La3YTi4O14 in R-3m, No. 166 by r2SCAN shifted to the HSE06 gap -> refractive index n (λ → ∞) 2.21, high-frequency dielectric constant 4.90, refractive index at 589 nm 2.29, zero-frequency electronic birefringence Δn(0) 0.000, double refraction for 589 nm light 0.001, Abbe value 23
Zr2ON2 in P1, No. 1 by r2SCAN shifted to the HSE06 gap -> refractive index n (λ → ∞) 2.56, high-frequency dielectric constant 6.54, refractive index at 589 nm 2.68, zero-frequency electronic birefringence Δn(0) 0.031, double refraction for 589 nm light 0.039, Abbe value 16
Tl2HgF8 in C2/m, No. 12 by r2SCAN shifted to the HSE06 gap -> refractive index n (λ → ∞) 1.68, high-frequency dielectric constant 2.83, refractive index at 589 nm 1.72, zero-frequency electronic birefringence Δn(0) 0.077, double refraction for 589 nm light 0.083, direct optical absorption onset E_onset at 1 μm⁻¹ 3.68 eV
Na2LiNiCl6 in P1, No. 1 by r2SCAN+U shifted to the HSE06 gap -> refractive index n (λ → ∞) 2.24, high-frequency dielectric constant 5.02, refractive index at 589 nm 1.47, zero-frequency electronic birefringence Δn(0) 0.731, double refraction for 589 nm light 1.255, direct optical absorption onset E_onset at 1 μm⁻¹ 1.31 eV
Sr4Ti3VO12 in I4/mmm, No. 139 by r2SCAN+U shifted to the HSE06 gap -> refractive index n (λ → ∞) 2.23, high-frequency dielectric constant 4.98, refractive index at 589 nm 2.33, direct optical absorption onset E_onset at 1 μm⁻¹ 2.89 eV, calculated onset energy in excess of the band gap Eg 0.71 eV, direct optical absorption onset E_onset at 10 μm⁻¹ 3.68 eV
Rb2PmBiS4 in P2/m by r2SCAN+rVV10 shifted to the HSE06 gap -> refractive index n (λ → ∞) 2.43, high-frequency dielectric constant 5.90, refractive index at 589 nm 2.61, zero-frequency electronic birefringence Δn(0) 0.186, double refraction for 589 nm light 0.260, Abbe value 9.8
BaZrTe3 in Pnma by r2SCAN+rVV10 shifted to the HSE06 gap -> refractive index n (λ → ∞) 3.96, high-frequency dielectric constant 15.6, refractive index at 589 nm 3.99, zero-frequency electronic birefringence Δn(0) 1.123, double refraction for 589 nm light 1.262, direct optical absorption onset E_onset at 1 μm⁻¹ 0.35 eV
RbNa5Be8O11 in P-1, No. 2 by r2SCAN shifted to the HSE06 gap -> refractive index n (λ → ∞) 1.58, high-frequency dielectric constant 2.48, refractive index at 589 nm 1.59, zero-frequency electronic birefringence Δn(0) 0.025, double refraction for 589 nm light 0.027, Abbe value 60